formula	symmetry	system	theory	result
ordered Sn1.5Ge0.5C	I-4m2	-	PET-MAD-S 1.6 (machine-learned potential)	highest zone-centre vibration of the computed cell 580.5 cm⁻¹
K2GaCl5	I4mm	-	PBEsol	highest zone-centre vibration of the computed cell 358.9 cm⁻¹
Li2MnSnSe4	I-4	-1.5% biaxial strain in the (001) plane	PBEsol	highest zone-centre vibration of the computed cell 357.4 cm⁻¹; largest spin moment on one atom 4.126 μB; energy relative to the unstrained cell 1.006 meV/atom; mean in-plane stress, positive in tension -0.444 GPa
CuAuHgSiSe4	I-4	-	BEEF-vdW	highest zone-centre vibration of the computed cell 365.0 cm⁻¹
ordered CdSn0.5Si0.5As0.5Sb1.5	P1	-	r2SCAN	highest zone-centre vibration of the computed cell 346.3 cm⁻¹; energy of mixing from Cd2Sn2AsSb3 and Cd2Si2AsSb3 in the C2 structure 2.488 meV/atom
ordered Ge0.8Sn0.1Si0.1	Cm	-	GFN1-xTB (tight binding)	highest zone-centre vibration of the computed cell 305.1 cm⁻¹; energy of mixing from Ge4Si and Ge4Sn in the C2/m structure 2.620 meV/atom
Ti3NbPt2	P4/mmm	-	PET-OMAD-S (machine-learned potential)	highest zone-centre vibration of the computed cell 279.5 cm⁻¹
Ga4NP2As	Pmm2	-	GFN1-xTB (tight binding)	highest zone-centre vibration of the computed cell 375.4 cm⁻¹
CaSn4S5	Immm	-	PET-MAD-S 1.6 (machine-learned potential)	highest zone-centre vibration of the computed cell 235.1 cm⁻¹
ordered In1.25Ga0.25Al0.5O3	P1	-	r2SCAN	highest zone-centre vibration of the computed cell 714.3 cm⁻¹; energy of mixing from In3AlO6 and Ga3AlO6 in the R-3 structure 15.29 meV/atom
SnC	P42/mnm	-	r2SCAN+D3(BJ)	highest zone-centre vibration of the computed cell 703.4 cm⁻¹
MoAu5	P2/m	-	MACE-MPA-0 (machine-learned potential)	highest zone-centre vibration of the computed cell 148.7 cm⁻¹
Ti2CoN	Cmcm	-	SevenNet-l3i5 (machine-learned potential)	highest zone-centre vibration of the computed cell 548.3 cm⁻¹
Ag2Au2SnPbO4	C2	-	r2SCAN	highest zone-centre vibration of the computed cell 553.0 cm⁻¹; energy of mixing from AgAuPbO2 and AgAuSnO2 in the C2/c structure -3.977 meV/atom
CaGeCl4	C2/m	-	r2SCAN+rVV10	highest zone-centre vibration of the computed cell 282.4 cm⁻¹
zincblende Sn0.5Ge0.5	-	-	PET-OMAD-S (machine-learned potential)	highest zone-centre vibration of the computed cell 227.1 cm⁻¹